First-principles data

r2SCAN meta-GGA gives an O atom (bonded to 2 In, 1 Ga and 1 Zn; 3.65 Å from the defect) at interstitial H (charge +1; as a hydroxyl; nearest metals Zn at 2.5 Å, In at 2.6 Å, Ga at 2.9 Å, Zn at 2.9 Å and Zn at 3.1 Å) in InGaZnO4 (amorphous, quench rate = 3 K/ps) (remark: not checked against measurements; a learned potential made the glass; includes a lasting rearrangement of the glass; without the cell's charged background, about 0.2 eV higher per unit of positive charge; with the core hole its sign may differ) an initial-state O 1s core-level binding energy shift relative to the O average in the defect-free film of 0.26 eV and an O 1s binding energy shift in the initial-state approximation, relative to the same atom without the defect of -0.04 eV.